First-principles data

At the r2SCAN+rVV10 level, the reaction Zr-O + HBr → Zr-Br + H-O of one molecule with one Zr-O bond in non-crystalline Zr2Al2O7 (at one 2.15 Å bond picked for a low transition state, with the attacked Zr bonded to 7 O, and the leaving O to 2 Al and 1 Zr at angles of 103° and 129° to the bond, in the product) (remark: a learned potential made the glass; other bonds change too; the molecule splits at another bond first; the attacked bond doesn't fully break) shows a net Bader charge of the zirconium atom under attack of 2.63 e, a net atomic charge of the leaving O from Bader analysis of -1.51 e, a Bader charge q of the Br from the incoming molecule of -0.75 e and a partial charge (Bader) on the transferred H of 0.65 e.